DFT results

1. CoRuV₆ (space group #200): DFT (r2SCAN) ΔHf -0.22 eV atom⁻¹
2. TiTa₄CN₄ (space group #156): hybrid DFT (HSE06) (remark: doubtful: it includes the strain energy of another functional's geometry) ΔHf -1.15 eV atom⁻¹
3. WMo2S2Se4 (space group Cm): rVV10 ΔHf -0.68 eV atom⁻¹
4. NiTaTi₂ (space group #123): DFT (r2SCAN) ΔHf -0.17 eV atom⁻¹
5. Pb₄Sr₂Te₅S (space group #12): DFT (LDA) ΔHf -0.87 eV atom⁻¹
6. Mo₈NbTa (space group #65): DFT (PBEsol) (remark: doubtful: it relaxed to a cell whose proportions differ from the given one's by over 8%) ΔHf -0.09 eV atom⁻¹
7. Sn₃HfS₆Se₂ (space group #12): DFT (r2SCAN) ΔHf -0.76 eV atom⁻¹
8. Sn₂AgTe₃ (space group #71): rMS-RPBEl ΔHf -0.19 eV atom⁻¹
9. Ga₂CrO₄ (space group #164): TM (remark: doubtful: it includes the strain energy of another functional's geometry) ΔHf -1.75 eV atom⁻¹
10. WZrHfC₂ (space group #160): DFT (r2SCAN) ΔHf -0.71 eV atom⁻¹
11. AuK₂Br₃Cl (space group #38): DFT (r2SCAN) ΔHf -1.36 eV atom⁻¹
12. CdMgSSe (space group #123): MS-B86bl ΔHf -0.85 eV atom⁻¹
13. Ga₂In₂Co₂Fe (space group #69): DFT (LDA) (remark: doubtful: it includes the strain energy of another functional's geometry) ΔHf -0.03 eV atom⁻¹
14. RuTi₂B₂ (space group #127): optB86b-vdW ΔHf -0.91 eV atom⁻¹
15. Ag₃CuSc₄ (space group #229): DFT (PBEsol) ΔHf -0.27 eV atom⁻¹
16. AlBiSb₂S₆ (space group #160): optB88-vdW (remark: doubtful: it includes the strain energy of another functional's geometry) ΔHf -0.57 eV atom⁻¹
17. GaAl₂Ag₃Se₆ (space group #5): SevenNet-0 (machine-learned potential) ΔHf -0.55 eV atom⁻¹
18. Pb₂OFI (space group #67): SevenNet-0+D3(BJ) (machine-learned potential) ΔHf -1.55 eV atom⁻¹
19. Os₄LuYSi₄ (space group #65): DFT (PBEsol) ΔHf -0.72 eV atom⁻¹
20. Cu₃Li (space group #25): revTPSS (remark: doubtful: it includes the strain energy of another functional's geometry) ΔHf 0.03 eV atom⁻¹
21. Tl3SbS3 (space group R3m): DFT (PBEsol) ΔHf -0.33 eV atom⁻¹
22. Sc₄La₄SeS (space group #12): DFT (PBEsol) ΔHf -0.56 eV atom⁻¹
23. TiMo₂Te₆ (space group #148): DFT (LDA) ΔHf -0.28 eV atom⁻¹
24. AlGaIn₆P₈ (space group #160): PET-OMAD-S (machine-learned potential) ΔHf -0.25 eV atom⁻¹
25. BaGeTeO₆ (space group #188): DFT (LDA) (remark: doubtful: it includes the strain energy of another functional's geometry) ΔHf -2.19 eV atom⁻¹
26. Ni₃Ca₂P₄ (space group #115): PET-OMat-S (machine-learned potential) ΔHf -0.84 eV atom⁻¹
27. BaRh3Ga2 (space group P6/mmm): hybrid DFT (HSE06) (remark: doubtful: it includes the strain energy of another functional's geometry) ΔHf -0.79 eV atom⁻¹
28. CoVSi (space group #189): DFT (r2SCAN) ΔHf -0.51 eV atom⁻¹
29. PbSnNaKBr₆ (space group #146): DFT (r2SCAN) ΔHf -1.42 eV atom⁻¹
30. Rb2SeBr4I2 (space group C2/m): hybrid DFT (HSE06) (remark: doubtful: it includes the strain energy of another functional's geometry) ΔHf -0.93 eV atom⁻¹
31. Y4ZnGa3 (space group P4/mmm): rev-vdW-DF2 (remark: doubtful: it includes the strain energy of another functional's geometry) ΔHf -0.60 eV atom⁻¹
32. ZnNiSi (space group #47): hybrid DFT (HSE06) ΔHf -0.20 eV atom⁻¹